Computed values

DFT (PBEsol) run on OH-terminated α-cristobalite SiO2(101) with 4.9 single Si-OH groups per nm², band of the rock of CH3 bonded to C (the 3rd highest in wavenumber of 3 such; one mode per cell) at the reacting site after the step O-H* + Mo(NtBu)2(NMe2)2 → O-Mo(NtBu)2(NMe2)* + HNMe2, supercell cross-section 1.6 nm² (remark: such values missed their lab check in r2SCAN+rVV10; the product may have lower forms; less sure, as it couples to atoms that were held) finished: harmonic wavenumber = 553 cm-1
DD-r2SCAN run on monoclinic hafnium oxide (No. 14), complex formed by a substitutional W impurity at the Hf site and the O vacancy (W_Hf–V_O), O site type: 3 × Hf at mean 2.08 Å, spin polarization 1 μB at q = +3 and 2 μB at q = +2 (remark: the spin is unsure; the pair isn't bound at some charges; such values missed their lab check) finished: emission width at 0 K (electron capture at charge +3) = 0.55 eV